Compound, Space group, Theory, Remark, Result
Nb5S4, I4/m, r²SCAN, -, rigidity modulus 65 GPa; E-modulus 168 GPa
Au(111) on top of Si2CN4(100), -, r²SCAN+rVV10 with HSE06 band edges, this method failed a lab check: a barrier's change between two metals on one substrate, Schottky barrier to the conduction band 3.91 eV; Schottky barrier to the valence band 1.86 eV
WSi2(001)/MgO(100) interface, -, r²SCAN+rVV10, -, smallest cross-interface atomic separation 1.75 angstrom; dipole potential step across the interface 1.94 eV
TiTa2VC2, P3m1, r²SCAN, -, mean atomic volume 12.9 A^3/atom
V(110) on Ta2O5(111) (B-type pentoxide structure), -, r²SCAN+rVV10, this method failed a lab check: a work of adhesion's change between two substrates, work of separation W_sep 2.80 J m-2; adhesion energy Wad (capped at twice the metal's surface energy) 2.80 J m-2; Young's contact angle 92.4 deg
Zn3P2(101)/AlF3(0001) interface, -, r²SCAN+rVV10, -, work of separation W_sep 0.319 J m-2; smallest cross-interface atomic separation 2.20 angstrom; dipole potential step across the interface -1.11 eV
"KBr(110) on YPtSb(110), lattice match 3", -, r²SCAN+rVV10 with HSE06 band edges, -, valence band offset ΔEv (positive if lower in YPtSb) -4.45 eV; conduction band offset ΔEc (positive if lower in YPtSb) 0.420 eV
W(110) on LaScO3(100) (orthorhombic perovskite structure), -, r²SCAN+rVV10, this method failed a lab check: a work of adhesion's change between two substrates, work of separation W_sep 2.05 J m-2; adhesion energy Wad (capped at twice the metal's surface energy) 2.05 J m-2; Young's contact angle 118 deg